First-principles data

K₂Ag₂Te₃ in Cmcm | r²SCAN+rVV10 | reflectance dip wavelength: 720 nm | minimum reflectance of the dip: 22 %
InBF4 in Pmn21 | DFT-r2SCAN | energy separation between the two highest valence bands: 0.00 eV
TbYCu₂O₄ in P3̄m1 | DFT-r2SCAN | electron effective mass m*: 0.80 m_0
MnSbSe₄ in P2/m | r²SCAN+rVV10 | shear modulus: 19.3 GPa | Young's modulus: 49.0 GPa | ν: 0.27 | density ρ: 5.75 g/cm^3 | hydrostatic bulk modulus: 27.9 GPa | A^U: 4.1
Cs3MgF5 in I4/mcm | DFT-r2SCAN | energy separation between the two highest valence bands: 0.00 eV
BiCuF₆ in R3̄ | r²SCAN shifted to the HSE06 gap | calculated blueshift of the absorption onset from the bandgap: 0.02 eV | direct-transition absorption onset at α = 10 × 10⁴ cm⁻¹: 2.37 eV | direct contribution to the absorption coefficient at 589 nm: 0.00 per μm | photovoltaic efficiency limit of a 0.5 μm film from direct optical transitions: 17.5 %
BaSrPd₄Si₂ in P6̄m2 | DFT-r2SCAN | interband part of Im ε(ω) at a photon energy of 3 eV: 5.7 | interband part of Im ε(ω) at a photon energy of 5 eV: 5.9
RbSiSe₃ in P1̄ | r²SCAN+rVV10 | cell volume per atom: 29.7 Å^3/atom
Sn2SbSe3 in Immm | r²SCAN+rVV10 | distance between the nearest antimony and selenium atoms: 2.92 Å | distance between the nearest tin and selenium atoms: 2.96 Å
Ca₂LaPd₄Ga₂ in C2/m | DFT-r2SCAN | per-atom electron population of the occupied La(5d) states: 2.0 | La 5d-band center vs. EF (occupied states): -2.52 eV | per-atom electron population of the occupied La(4f) states: 0.2 | La 4f-band center vs. EF (occupied states): -2.12 eV | per-atom electron population of the occupied Pd(4d) states: 9.4 | Pd 4d-band center vs. EF (occupied states): -3.31 eV
Mg₈Pt₂Si in Immm | DFT-r2SCAN | resistivity–mean free path product along the worst axis: 18.5 ×10⁻¹⁶ Ω m²
LaNi2Al3 in Cmcm | DFT-r2SCAN | ħω_p: 3.22 eV | root-mean-square Fermi velocity: 4.02 ×10⁵ m/s | product of resistivity and mean free path: 20.7 ×10⁻¹⁶ Ω m² | minimum plasma frequency: 2.89 eV | maximum plasma frequency: 3.77 eV | ρ × λ (best axis): 15.9 ×10⁻¹⁶ Ω m²
In₈GaBi₂ in Immm | DFT-r2SCAN | abs(CQ) for Bi: 197 MHz | highest Bi NQR frequency: 30.3 MHz
TiNiPdPt in I4̄m2 | DFT-r2SCAN | per-atom electron population of the occupied Pt(5d) states: 9.0 | Pt 5d-band center vs. EF (occupied states): -3.78 eV
ScPd₂Pt₅ in I4/mmm | DFT-r2SCAN | average imaginary part of the interband relative permittivity (800–2500 nm): 61
Na₃Gd(BO₃)₂ in P2₁/c | DFT-r2SCAN | formation energy from the elements: -2.66 eV per atom